Simulation summary

Task: estimate the r²SCAN+rVV10 result for BiP6F3 (P-1).
Answer: theoretical density 4.24 g/cm³, signed distance to the hull of all other phases (positive above) 30 meV per atom and crystal binding energy relative to isolated atoms 3.69 eV per atom

Q: What does DFT (r2SCAN) give for BaCr2P2 (I4/mmm)?
A: The theoretical density is 4.90 g/cm³, the signed distance to the hull of all other phases (positive above) is -96 meV per atom, the crystal binding energy relative to isolated atoms is 4.00 eV per atom and the D(EF) is 0.52 per eV per atom.

Task: estimate the r²SCAN+U result for KNi2AsO6 (P312).
Answer: theoretical density 4.08 g/cm³ and signed distance to the hull of all other phases (positive above) 53 meV per atom

Q: What does r²SCAN+D4 give for S4I (P2/c)?
A: The theoretical density is 2.75 g/cm³ and the signed distance to the hull of all other phases (positive above) is 15 meV per atom.

Task: estimate the r²SCAN+U result for V2O3 (C2/m).
Answer: theoretical density 3.67 g/cm³ and signed distance to the hull of all other phases (positive above) 160 meV per atom
As measured, V2O3 (R-3c) has a density of 4.87 g/cm³ (293 K).

Q: What does DFT (r2SCAN) give for Fe3O3N (Ima2)?
A: The theoretical density is 5.24 g/cm³, the signed distance to the hull of all other phases (positive above) is 52 meV per atom, the crystal binding energy relative to isolated atoms is 5.11 eV per atom and the D(EF) is 0.07 per eV per atom.

Q: What does r²SCAN+rVV10 give for LaAcS3 (Pnma)?
A: The theoretical density is 5.83 g/cm³, the signed distance to the hull of all other phases (positive above) is -7 meV per atom and the crystal binding energy relative to isolated atoms is 6.01 eV per atom.

Q: What does DFT (r2SCAN) give for H3PO4 (R3)?
A: The theoretical density is 1.86 g/cm³, the signed distance to the hull of all other phases (positive above) is 9 meV per atom and the crystal binding energy relative to isolated atoms is 4.32 eV per atom.
As measured, H3PO4 (P21/c) has a cohesive energy of 3243.3 kJ/mol, or 4.2018 eV per atom (enthalpy of atomisation at 298.15 K). As measured, H3PO4 (phase not stated) has a density of 2.064 g/cm³ (78 K, gas volumetry).